Calculated properties

compound  system  method  N–N bond length at the defect [Å]
2H-aluminum nitride  interstitial N neighboring Ge incorporated on the Al sublattice, charge 0, Cs symmetry  PBEsol at r2SCAN's lattice  1.467